First-principles data

Calculations on the bond scission of adsorbed CH3Cl that gives CH3* and Cl* on rhodium (211) with harmonic transition-state theory on RPBE//rev-vdW-DF2 yield a lg(k_fwd/s⁻¹) at 200 °C of 5.9, a lg(k_fwd/s⁻¹) at 300 °C of 7.1, a lg(k_fwd/s⁻¹) at 400 °C of 8.0, a log10 k_b (s⁻¹ per site, unit coverages) at 300 °C of -6.2 and a log10 of the fraction of gas-phase collisions with the surface that lead to reaction at 300 °C of -7.2.
With PBEsol ΔSCF on r2SCAN+rVV10 geometries, we obtain for a Cl atom (in Cl4Mo; bonded to Mo, and to Ru of the surface; one of 2 alike) of reacted MoCl5 (split into Cl4Mo (on Al and Ru) and Cl (on Al and Ru)) on bare RuAl(110) (coverage 1.00 per nm²) (remark: its lab check passed, but had no case like this; other products may be lower) a Cl 2p3/2 binding energy (referenced to the Fermi level, calibrated to one measured line) of 198.60 eV.
Calculations on an interstitial H atom in cubic diamond (C) (global-minimum configuration found for each charge state) with DFT-r2SCAN yield a relaxation volume for q = -1, E_F at the VBM of 5.5 Å³, a relaxation volume for q = -1, E_F at the CBM of 4.6 Å³, a rate of change of the formation energy with equibiaxial tensile strain in (001), charge -1, Fermi level at the top of the valence band of -274 meV/%, a rate of change of the formation energy with uniaxial-stress tensile strain along [110], q = -1, Fermi energy at the valence band edge, lowest value over orientations of -268 meV/% and a max. dE_f/dε over orientations (uniaxial stress ∥ [110], tensile ε > 0, q = -1, E_F = E_VBM) of -3 meV/%.
Calculations on the gas-phase reaction CoCp2 + Si(OH)(NH2)3 → Co(OSi(NH2)3)Cp + CpH (second reactant: a molecular model of a silanol on nitride; surface modeled: silicon nitride) with transition-state theory with Eckart tunneling on PBE0-D3(BJ)//ωB97X-D3(BJ) (remark: not checked against measurements; another of the model's groups binds in the highest saddle, which may lie too low; needs a change of spin, so may be far slower) yield a log10 of the second-order rate constant (cm^3 molecule^-1 s^-1) for the S = 3/2 pathway at 100 °C in the infinite-pressure limit of -19.8, a log10 of the second-order rate constant (cm^3 molecule^-1 s^-1) for the S = 3/2 pathway at 200 °C in the infinite-pressure limit of -18.8, a log10 of the second-order rate constant (cm^3 molecule^-1 s^-1) for the S = 3/2 pathway at 300 °C in the infinite-pressure limit of -18.1 and a log10 of the second-order rate constant (cm^3 molecule^-1 s^-1) for the S = 3/2 pathway at 400 °C in the infinite-pressure limit of -17.6.
With PBEsol ΔSCF on r2SCAN+rVV10 geometries, we obtain for a C atom (bonded to 3 H and O) of intact adsorbed MeOH on bare (0001)-oriented cobalt surface (surface coverage 1.19 nm⁻²) a C 1s binding energy (referenced to the Fermi level, calibrated to one measured line) of 286.19 eV.
With HSE06 on r2SCAN geometries, we obtain for an In atom (neighbours O at 2.07, 2.10, 2.15, 2.16 and 2.17 Å; nearest metal Zn at 2.97 Å; 5.2 Å from the defect) at an O vacancy (charge +1; the missing O was bonded to 2 In and 2 Zn; nearest metals Zn at 2.0 Å, Zn at 2.0 Å, In at 2.5 Å, In at 2.7 Å and Zn at 2.8 Å) in a-In–Ga–Zn–O with cation ratio In:Ga:Zn = 5:1:3 (remark: a learned potential made the glass; it may ionize in a larger cell; this form is never the stable one in HSE06) an atomic s spin population ρ_s in the PAW sphere of 0.003 electrons, an on-site p spin magnetisation within the PAW radius of 0.002 electrons and a d component of the site-projected spin magnetisation (PAW sphere) of 0.000 electrons.
Calculations on a Ga atom (bonded to 5 O at 1.84 to 2.13 Å) in amorphous ternary oxide containing indium and gallium in a mole ratio of 3 to 1 (defect-free, melt-quenched sample 2) with LAK on r2SCAN geometries (remark: such values missed their lab check; a learned potential made the glass) yield a ⁷¹Ga quadrupole coupling C_Q (eQV_zz/h) of -14.6 MHz.
Calculations on the complex formed by a C dopant on a Si site and an interstitial Na atom in α-quartz SiO2 (P3221) (charge +1, C1 symmetry, local vibrational mode: the highest of 5, in a phonon gap) with PBEsol at r2SCAN's lattice (remark: its lab check passed, but had no case like this) yield a harm. freq. of 1004 1/cm.